Calculated properties

Ag₃BrCl₃Na (No. 123) | HSE06 | calculated band gap: 2.26 eV
GeMgO₆Y₂ (No. 148) | PET-OMat-S (machine-learned potential) | volume: 11.4 Å³/atom
PN2Cl5 (P1) | rVV10 | calculated smallest direct gap: 2.435 eV
AlO₆ScZn₃ (No. 160) | r2SCAN | mean electron mass: 0.36 m_e
InScZn (No. 216) | HSE12s | density of states within about 0.2 eV of the Fermi level: 0.192 states/eV per atom | mean Fermi velocity: 4.875 10⁵ m/s | shear modulus (Hill average): 46.41 GPa | Young's modulus (Hill average): 113.8 GPa | elastic constant C11: 121.7 GPa | elastic constant C12: 42.96 GPa
CdCu₂Hg₂Te₅ (No. 160) | r2SCAN+SOC (remark: doubtful: it includes the strain energy of another functional's geometry) | energy of formation: -0.17 eV/atom
BiIn₃O₁₂Sb₄ (No. 1) | SevenNet-l3i5 (machine-learned potential) | bulk modulus: 22 GPa
MnWF6 (R-3) | MS-B86bl (remark: doubtful: it includes the strain energy of another functional's geometry) | energy of formation: -2.20 eV/atom
O₄VZn₂ (No. 227) | r2SCAN | energy of formation: -1.98 eV/atom
Mg2Cd2HgSeTe4 (Cm), -3% biaxial strain in the (010) plane | HSE06 | longest distance from Mg to its first shell of neighbours: 2.781 Å | strain normal to the (010) plane: 2.911 %
GaAlBiSb (Cc), +3% shear strain between [001] and [010] | r2SCAN | energy relative to the unstrained cell: 2.736 meV/atom | shear stress: 0.953 GPa
Si3Ge2Sn (I-4m2), +2.4% uniaxial strain along [001] | OFR2 | volume: 23.1 Å³/atom